{"compound": "single gas-phase pair of neutral O and Tl atoms", "system": "lowest state found, classical two-body scattering using the repulsive portion of V(R), COM collision energy", "method": "scalar-relativistic MP2", "remark": "not checked against measurements", "MTCS at 100 eV [Å²]": 3.24, "MTCS at 300 eV [Å²]": 1.97, "MTCS at 1000 eV [Å²]": 1.01, "MTCS at 3000 eV [Å²]": 0.488}
{"compound": "single gas-phase pair of neutral O and Re atoms", "system": "lowest state found, classical two-body scattering using the repulsive portion of V(R), COM collision energy", "method": "scalar-relativistic Hartree-Fock", "remark": "not checked against measurements", "MTCS at 100 eV [Å²]": 2.76, "MTCS at 300 eV [Å²]": 1.74, "MTCS at 1000 eV [Å²]": 0.925, "MTCS at 3000 eV [Å²]": 0.450}
{"compound": "an isolated pair of neutral Ne and Ga atoms", "system": "lowest electronic state found, classical scattering by the repulsive part of the potential, by centre-of-mass energy", "method": "scalar-relativistic PBE0", "remark": "not checked against measurements", "MTCS at 100 eV [Å²]": 2.69, "MTCS at 300 eV [Å²]": 1.59, "MTCS at 1000 eV [Å²]": 0.744, "MTCS at 3000 eV [Å²]": 0.339}
{"compound": "single gas-phase pair of neutral Zn and Pb atoms", "system": "lowest state found, classical two-body scattering using the repulsive portion of V(R), COM collision energy", "method": "scalar-relativistic PBE0", "remark": "not checked against measurements", "MTCS at 100 eV [Å²]": 4.82, "MTCS at 300 eV [Å²]": 3.13, "MTCS at 1000 eV [Å²]": 1.76, "MTCS at 3000 eV [Å²]": 0.973}
{"compound": "single gas-phase pair of neutral P and Ca atoms", "system": "lowest state found, classical two-body scattering using the repulsive portion of V(R), COM collision energy", "method": "scalar-relativistic MP2", "remark": "not checked against measurements", "MTCS at 100 eV [Å²]": 3.36, "MTCS at 300 eV [Å²]": 1.92, "MTCS at 1000 eV [Å²]": 0.830, "MTCS at 3000 eV [Å²]": 0.361}
{"compound": "single gas-phase pair of neutral Ba and Hg atoms", "system": "lowest state found, classical two-body scattering using the repulsive portion of V(R), COM collision energy", "method": "scalar-relativistic Hartree-Fock", "remark": "not checked against measurements", "MTCS at 100 eV [Å²]": 6.18, "MTCS at 300 eV [Å²]": 4.01, "MTCS at 1000 eV [Å²]": 2.35, "MTCS at 3000 eV [Å²]": 1.31}
{"compound": "single gas-phase pair of neutral Sb and Pt atoms", "system": "lowest state found, classical two-body scattering using the repulsive portion of V(R), COM collision energy", "method": "scalar-relativistic r²SCAN", "remark": "not checked against measurements", "MTCS at 100 eV [Å²]": 5.68, "MTCS at 300 eV [Å²]": 3.79, "MTCS at 1000 eV [Å²]": 2.19, "MTCS at 3000 eV [Å²]": 1.24}
{"compound": "single gas-phase pair of neutral Ga and Hf atoms", "system": "lowest state found, classical two-body scattering using the repulsive portion of V(R), COM collision energy", "method": "scalar-relativistic MP2", "remark": "not checked against measurements", "MTCS at 100 eV [Å²]": 4.44}
{"compound": "single gas-phase pair of neutral As and Br atoms", "system": "lowest state found, classical two-body scattering using the repulsive portion of V(R), COM collision energy", "method": "scalar-relativistic PBE0", "remark": "not checked against measurements", "MTCS at 100 eV [Å²]": 4.23, "MTCS at 300 eV [Å²]": 2.57, "MTCS at 1000 eV [Å²]": 1.41, "MTCS at 3000 eV [Å²]": 0.737}
{"compound": "single gas-phase pair of neutral In and Ba atoms", "system": "lowest state found, classical two-body scattering using the repulsive portion of V(R), COM collision energy", "method": "scalar-relativistic Hartree-Fock", "remark": "not checked against measurements", "MTCS at 100 eV [Å²]": 6.07, "MTCS at 300 eV [Å²]": 3.76, "MTCS at 1000 eV [Å²]": 2.13, "MTCS at 3000 eV [Å²]": 1.13}
{"compound": "single gas-phase pair of neutral In and Pb atoms", "system": "lowest state found, classical two-body scattering using the repulsive portion of V(R), COM collision energy", "method": "scalar-relativistic CCSD(T)", "remark": "not checked against measurements", "MTCS at 100 eV [Å²]": 5.89, "MTCS at 300 eV [Å²]": 3.92}
{"compound": "an isolated pair of neutral Cl and Pd atoms", "system": "lowest electronic state found, classical scattering by the repulsive part of the potential, by centre-of-mass energy", "method": "scalar-relativistic Hartree-Fock", "remark": "not checked against measurements", "MTCS at 100 eV [Å²]": 3.79, "MTCS at 300 eV [Å²]": 2.36, "MTCS at 1000 eV [Å²]": 1.27, "MTCS at 3000 eV [Å²]": 0.618}
{"compound": "single gas-phase pair of neutral In and Bi atoms", "system": "lowest state found, classical two-body scattering using the repulsive portion of V(R), COM collision energy", "method": "scalar-relativistic PBE0", "remark": "not checked against measurements", "MTCS at 100 eV [Å²]": 5.88, "MTCS at 300 eV [Å²]": 3.92, "MTCS at 1000 eV [Å²]": 2.29, "MTCS at 3000 eV [Å²]": 1.28}
{"compound": "single gas-phase pair of neutral Zn and Bi atoms", "system": "lowest state found, classical two-body scattering using the repulsive portion of V(R), COM collision energy", "method": "scalar-relativistic Hartree-Fock", "remark": "not checked against measurements", "MTCS at 100 eV [Å²]": 4.87, "MTCS at 300 eV [Å²]": 3.15, "MTCS at 1000 eV [Å²]": 1.79, "MTCS at 3000 eV [Å²]": 0.984}
{"compound": "single gas-phase pair of neutral Al and Cl atoms", "system": "lowest state found, classical two-body scattering using the repulsive portion of V(R), COM collision energy", "method": "scalar-relativistic MP2", "remark": "not checked against measurements", "MTCS at 100 eV [Å²]": 3.03, "MTCS at 300 eV [Å²]": 1.58, "MTCS at 1000 eV [Å²]": 0.717, "MTCS at 3000 eV [Å²]": 0.293}
{"compound": "single gas-phase pair of neutral H and Ti atoms", "system": "lowest state found, classical two-body scattering using the repulsive portion of V(R), COM collision energy", "method": "scalar-relativistic LDA", "remark": "not checked against measurements", "MTCS at 100 eV [Å²]": 0.791, "MTCS at 300 eV [Å²]": 0.353, "MTCS at 1000 eV [Å²]": 0.110, "MTCS at 3000 eV [Å²]": 0.0295}
{"compound": "an isolated pair of neutral O and Hf atoms", "system": "lowest electronic state found, classical scattering by the repulsive part of the potential, by centre-of-mass energy", "method": "scalar-relativistic Hartree-Fock", "remark": "not checked against measurements", "MTCS at 100 eV [Å²]": 2.74, "MTCS at 300 eV [Å²]": 1.71, "MTCS at 1000 eV [Å²]": 0.902, "MTCS at 3000 eV [Å²]": 0.438}
{"compound": "single gas-phase pair of neutral Ir and Pt atoms", "system": "lowest state found, classical two-body scattering using the repulsive portion of V(R), COM collision energy", "method": "scalar-relativistic Hartree-Fock", "remark": "not checked against measurements", "MTCS at 100 eV [Å²]": 5.49, "MTCS at 300 eV [Å²]": 3.70, "MTCS at 1000 eV [Å²]": 2.25, "MTCS at 3000 eV [Å²]": 1.33}
{"compound": "an isolated pair of neutral Sn and Re atoms", "system": "lowest electronic state found, classical scattering by the repulsive part of the potential, by centre-of-mass energy", "method": "scalar-relativistic MP2", "remark": "not checked against measurements", "MTCS at 100 eV [Å²]": 5.63}
{"compound": "isolated Re⁰–Re⁰ atom pair", "system": "lowest state found, classical two-body scattering using the repulsive portion of V(R), COM collision energy", "method": "scalar-relativistic PBE0", "remark": "not checked against measurements", "MTCS at 100 eV [Å²]": 5.03, "MTCS at 300 eV [Å²]": 3.49, "MTCS at 1000 eV [Å²]": 2.15, "MTCS at 3000 eV [Å²]": 1.28}
{"compound": "single gas-phase pair of neutral Ge and Y atoms", "system": "lowest state found, classical two-body scattering using the repulsive portion of V(R), COM collision energy", "method": "scalar-relativistic CCSD(T)", "remark": "not checked against measurements; less sure, as one determinant describes the pair poorly", "MTCS at 100 eV [Å²]": 4.44, "MTCS at 300 eV [Å²]": 2.69, "MTCS at 1000 eV [Å²]": 1.44, "MTCS at 3000 eV [Å²]": 0.767}
{"compound": "single gas-phase pair of neutral Ni and Se atoms", "system": "lowest state found, classical two-body scattering using the repulsive portion of V(R), COM collision energy", "method": "scalar-relativistic CCSD(T)", "remark": "not checked against measurements; less sure, as one determinant describes the pair poorly", "MTCS at 100 eV [Å²]": 3.58}
{"compound": "single gas-phase pair of neutral F and Y atoms", "system": "lowest state found, classical two-body scattering using the repulsive portion of V(R), COM collision energy", "method": "scalar-relativistic Hartree-Fock", "remark": "not checked against measurements", "MTCS at 100 eV [Å²]": 2.77, "MTCS at 300 eV [Å²]": 1.68, "MTCS at 1000 eV [Å²]": 0.838, "MTCS at 3000 eV [Å²]": 0.375}
{"compound": "single gas-phase pair of neutral Co and Ta atoms", "system": "lowest state found, classical two-body scattering using the repulsive portion of V(R), COM collision energy", "method": "scalar-relativistic ωB97M-V", "remark": "not checked against measurements", "MTCS at 100 eV [Å²]": 3.86, "MTCS at 300 eV [Å²]": 2.58, "MTCS at 1000 eV [Å²]": 1.53, "MTCS at 3000 eV [Å²]": 0.859}
{"compound": "isolated Pd⁰–Pd⁰ atom pair", "system": "lowest state found, classical two-body scattering using the repulsive portion of V(R), COM collision energy", "method": "scalar-relativistic ωB97M-V", "remark": "not checked against measurements", "MTCS at 100 eV [Å²]": 4.94, "MTCS at 300 eV [Å²]": 3.18, "MTCS at 1000 eV [Å²]": 1.83, "MTCS at 3000 eV [Å²]": 1.02}
{"compound": "single gas-phase pair of neutral Be and Br atoms", "system": "lowest state found, classical two-body scattering using the repulsive portion of V(R), COM collision energy", "method": "scalar-relativistic CCSD(T)", "remark": "not checked against measurements", "MTCS at 100 eV [Å²]": 2.19, "MTCS at 300 eV [Å²]": 1.11, "MTCS at 1000 eV [Å²]": 0.476, "MTCS at 3000 eV [Å²]": 0.181}
{"compound": "isolated Cl⁰–Cl⁰ atom pair", "system": "lowest state found, classical two-body scattering using the repulsive portion of V(R), COM collision energy", "method": "scalar-relativistic CCSD(T)", "remark": "not checked against measurements; less sure, as one determinant describes the pair poorly", "MTCS at 3000 eV [Å²]": 0.357}
{"compound": "single gas-phase pair of neutral Co and Ni atoms", "system": "lowest state found, classical two-body scattering using the repulsive portion of V(R), COM collision energy", "method": "scalar-relativistic PBE0", "remark": "not checked against measurements", "MTCS at 100 eV [Å²]": 3.15, "MTCS at 300 eV [Å²]": 1.97, "MTCS at 1000 eV [Å²]": 1.06, "MTCS at 3000 eV [Å²]": 0.565}
{"compound": "an isolated pair of neutral Cd and Xe atoms", "system": "lowest electronic state found, classical scattering by the repulsive part of the potential, by centre-of-mass energy", "method": "scalar-relativistic Hartree-Fock", "remark": "not checked against measurements", "MTCS at 100 eV [Å²]": 5.76, "MTCS at 300 eV [Å²]": 3.69, "MTCS at 1000 eV [Å²]": 2.10, "MTCS at 3000 eV [Å²]": 1.12}
{"compound": "single gas-phase pair of neutral Li and F atoms", "system": "lowest state found, classical two-body scattering using the repulsive portion of V(R), COM collision energy", "method": "scalar-relativistic LDA", "remark": "not checked against measurements", "MTCS at 100 eV [Å²]": 0.932, "MTCS at 300 eV [Å²]": 0.388, "MTCS at 1000 eV [Å²]": 0.134, "MTCS at 3000 eV [Å²]": 0.0402}
{"compound": "single gas-phase pair of neutral K and Nb atoms", "system": "lowest state found, classical two-body scattering using the repulsive portion of V(R), COM collision energy", "method": "scalar-relativistic r²SCAN", "remark": "not checked against measurements", "MTCS at 100 eV [Å²]": 4.16, "MTCS at 300 eV [Å²]": 2.49, "MTCS at 1000 eV [Å²]": 1.28, "MTCS at 3000 eV [Å²]": 0.614}
{"compound": "an isolated pair of neutral Rb and Au atoms", "system": "lowest electronic state found, classical scattering by the repulsive part of the potential, by centre-of-mass energy", "method": "scalar-relativistic r²SCAN", "remark": "not checked against measurements", "MTCS at 100 eV [Å²]": 5.17, "MTCS at 300 eV [Å²]": 3.36, "MTCS at 1000 eV [Å²]": 1.94, "MTCS at 3000 eV [Å²]": 1.06}